r2SCAN+rVV10 run on rhombohedral yttrium monochloride (R-3m), two-dimensional structure, 1L nanosheet finished: DOS within ~0.2 eV of E_F = 1.616 states/eV per atom
GGA-PBEsol run on HfTa2Ge2Si4 (C222) finished: DOS within ~0.2 eV of E_F = 0.215 states/eV per atom, VRH shear modulus G = 133.2 GPa, isotropic Young's modulus in the Voigt–Reuss–Hill (VRH) scheme = 317.8 GPa
GGA-PBEsol run on rhombohedral PdIr (R-3m), (10-11) slab, film 7.1 angstroms in thickness finished: DOS within ~0.2 eV of E_F = 1.361 states/eV per atom
GGA-PBEsol run on trigonal LiAg2 (P-3m1), (0001) slab, film 13.7 angstroms in thickness finished: DOS within ~0.2 eV of E_F = 0.295 states/eV per atom